Computed values

bare monoclinic HfO2(-111), Cl atom (bonded to 2 Hf of the surface) of reacted PCl3 (split into Cl2P (on Hf and O) and Cl (on Hf)), coverage 0.76 per nm²; r2SCAN on r2SCAN+rVV10 geometries (remark: other products may be lower); Q_Bader of Cl (ground state) -0.70 e; Cl Bader charge (core-hole state, incl. hole charge) 0.01 e; extra electrons in the adsorbate's Bader volumes with the core hole relative to the ground state (overestimate of charge transfer) 0.23
(101) face of alpha-cristobalite SiO2 carrying 4.9 hydroxyls per square nanometre as single silanols, Cl atom (in Cl2H2NV; bonded to V; one of 2 alike) of the adsorbed product of the step O-VCl3* + NH3 → O-VCl2(NH2)* + HCl (earlier: VCl4 binds at O-H and loses Cl as HCl), coverage 0.61 per nm²; r2SCAN on r2SCAN+rVV10 geometries (remark: the product may have lower forms); Q_Bader of Cl (ground state) -0.51 e; Cl Bader charge (core-hole state, incl. hole charge) 0.12 e; extra electrons in the adsorbate's Bader volumes with the core hole relative to the ground state (overestimate of charge transfer) 0.18; range of initial-state Cl 2p3/2 core-level shifts among like atoms (max − min) 0.20 eV
fluorinated wurtzite ZnO(10-10), with 11.9 F per nm², Cl atom (bonded to Si, and to Zn of the surface) of intact adsorbed SiMe3Cl, coverage 0.75 per nm²; r2SCAN on r2SCAN+rVV10 geometries (remark: the surface is metastable, as it has a lower form; at best metastable, as a reacted form is lower; a bond of the surface opens); Q_Bader of Cl (ground state) -0.71 e; Cl Bader charge (core-hole state, incl. hole charge) 0.01 e; extra electrons in the adsorbate's Bader volumes with the core hole relative to the ground state (overestimate of charge transfer) 0.14
Si(100)-(2×1), with one Cl on each dimer atom, surface Cl atom (bonded to C of the adsorbate; 2.0 Å above the adsorbate-free surface's top heavy atom) beside reacted C2H2 (turned into C2H2Cl (with Cl from the slab, on Si)), coverage 0.85 per nm²; r2SCAN on r2SCAN+rVV10 geometries (remark: other products may be lower); Q_Bader of Cl (ground state) -0.22 e; Cl Bader charge (core-hole state, incl. hole charge) 0.27 e
excess chlorine atom in a-Ru80P20, in one cell, at the most stable site, with nearby atoms Ru 2.34, Ru 2.37, Ru 2.40, Ru 2.54, Ru 2.62, Ru 2.98 Å away; DFT-r2SCAN (remark: a most stable site has a host atom moved to another place, and a lower one may have been missed; a learned potential made the glass); partial charge on chlorine from Bader analysis -0.50 e; approximate partial volume of Cl 16.1 Å^3; max. host atom displacement (P moves most) 2.34 Å
bare GaAs(110) surface, Cl atom (bonded to Zr; one of 2 alike) of intact adsorbed ZrCl4, coverage 0.74 per nm²; r2SCAN on r2SCAN+rVV10 geometries; Q_Bader of Cl (ground state) -0.57 e; Cl Bader charge (core-hole state, incl. hole charge) 0.08 e; extra electrons in the adsorbate's Bader volumes with the core hole relative to the ground state (overestimate of charge transfer) 0.31
bare Rh(111), Cl atom (bonded to W) of intact adsorbed WOCl4, coverage 1.01 per nm²; r2SCAN on r2SCAN+rVV10 geometries (remark: partly dissociated, with a bond stretched by over 18%; at best metastable, as a reacted form is lower; a charge-transfer final state, so the main line may lie higher); Cl Bader charge (core-hole state, incl. hole charge) 0.04 e; extra electrons in the adsorbate's Bader volumes with the core hole relative to the ground state (overestimate of charge transfer) 0.87
bare W(110) slab, Cl atom (in Cl2Nb; bonded to Nb, and to W of the surface; one of 2 alike) of reacted NbCl5 (split into Cl2Nb (on W) and 3 × Cl (on W)), coverage 0.88 per nm²; r2SCAN on r2SCAN+rVV10 geometries (remark: other products may be lower); Q_Bader of Cl (ground state) -0.64 e; Cl Bader charge (core-hole state, incl. hole charge) -0.07 e; extra electrons in the adsorbate's Bader volumes with the core hole relative to the ground state (overestimate of charge transfer) 0.74